First-principles data

## tetragonal Tl₅Te₂Br (space group I4/mcm)
HSE06 hybrid DFT results
calculated lowest direct bandgap: 0.32 eV
calculated electronic band gap Eg with SOC included: 0.14 eV
calculated spin-orbit-corrected direct band-gap energy: 0.14 eV

## monoclinic FeYCsCl₆ (space group C2)
HSE06 hybrid DFT results
calculated lowest direct bandgap: 3.86 eV

## rhombohedral NbHTeS (space group R3m)
r2SCAN+rVV10 results
calculated lowest direct bandgap: 2.06 eV
calculated electronic band gap Eg with SOC included: 1.17 eV

## hexagonal antiperovskite Ba₃SbN (space group P6₃/mmc)
HSE06 hybrid DFT results
calculated lowest direct bandgap: 1.43 eV
calculated electronic band gap Eg with SOC included: 1.30 eV
calculated spin-orbit-corrected direct band-gap energy: 1.30 eV

## rhombohedral Be₂ZnKF₈ (space group R3̄)
HSE06 hybrid DFT results
calculated lowest direct bandgap: 0.08 eV

## monoclinic barium metavanadate (space group C2/m)
HSE06 hybrid DFT results
calculated lowest direct bandgap: 4.07 eV
calculated electronic band gap Eg with SOC included: 3.92 eV

## orthorhombic YbLiSb (space group Pnma)
HSE06 hybrid DFT results
calculated lowest direct bandgap: 0.50 eV
calculated electronic band gap Eg with SOC included: 0.33 eV
calculated spin-orbit-corrected direct band-gap energy: 0.33 eV

## tetragonal YGdO₂Te (space group I4mm)
HSE06 hybrid DFT results
calculated lowest direct bandgap: 2.19 eV
calculated electronic band gap Eg with SOC included: 1.79 eV

## KTlF2 (space group P21/m)
HSE06 hybrid DFT results
calculated lowest direct bandgap: 4.16 eV
calculated electronic band gap Eg with SOC included: 3.83 eV
calculated spin-orbit-corrected direct band-gap energy: 3.90 eV

## triclinic SrPS₄ (space group P1̄)
HSE06 hybrid DFT results
calculated lowest direct bandgap: 3.44 eV
calculated electronic band gap Eg with SOC included: 3.07 eV

## K2ZrNb6Cl18 (space group R-3)
HSE06 hybrid DFT results
calculated lowest direct bandgap: 0.79 eV

## triclinic C₂₄H₂₈N₂O₆ (space group P1̄)
HSE06 hybrid DFT results
calculated lowest direct bandgap: 3.61 eV
calculated electronic band gap Eg with SOC included: 3.56 eV

## trigonal NpZnBr₆ (space group P3̄1m)
HSE06 hybrid DFT results
calculated lowest direct bandgap: 2.84 eV

## tetragonal CuAgSr₂Se₂F₂ (space group P4̄m2)
HSE06 hybrid DFT results
calculated lowest direct bandgap: 2.19 eV
calculated electronic band gap Eg with SOC included: 2.13 eV

## LaAuO2 (space group P63/mmc)
HSE06 hybrid DFT results
calculated lowest direct bandgap: 3.84 eV
calculated electronic band gap Eg with SOC included: 3.46 eV
calculated spin-orbit-corrected direct band-gap energy: 3.48 eV

## trigonal MoW₂Se₂S₄ (space group P3m1)
HSE06 hybrid DFT results
calculated lowest direct bandgap: 1.00 eV
calculated electronic band gap Eg with SOC included: 0.71 eV
calculated spin-orbit-corrected direct band-gap energy: 0.71 eV

## tetragonal Bi₂GdO₄Br (space group P4/mmm)
HSE06 hybrid DFT results
calculated lowest direct bandgap: 2.83 eV
calculated electronic band gap Eg with SOC included: 2.02 eV

## C6H7O2P (space group Pna21)
HSE06 hybrid DFT results
calculated lowest direct bandgap: 5.05 eV
calculated electronic band gap Eg with SOC included: 5.03 eV

## monoclinic FeCa₂N₂ (space group C2/m)
GW (G0W0@r2SCAN) results
calculated lowest direct bandgap: 1.54 eV
calculated electronic band gap Eg with SOC included: 1.28 eV
quasiparticle weight at the valence band maximum: 0.70
Z_CBM: 0.74

## C6H12MgO14P2 (space group P-1)
HSE06 hybrid DFT results
calculated lowest direct bandgap: 4.72 eV
calculated electronic band gap Eg with SOC included: 4.72 eV

## monoclinic YRb₂CsCl₆ (space group P2₁/c)
HSE06 hybrid DFT results
calculated lowest direct bandgap: 6.72 eV
calculated electronic band gap Eg with SOC included: 6.58 eV

## C6H15AgF6N3P (space group P-1)
HSE06 hybrid DFT results
calculated lowest direct bandgap: 5.24 eV
calculated electronic band gap Eg with SOC included: 5.22 eV

## monoclinic WSr₃N₄ (space group C2/c)
r2SCAN meta-GGA results
calculated lowest direct bandgap: 2.40 eV
calculated electronic band gap Eg with SOC included: 2.40 eV

## CdZnS2 (space group Pmc21)
HSE06 hybrid DFT results
calculated lowest direct bandgap: 2.62 eV
calculated electronic band gap Eg with SOC included: 2.61 eV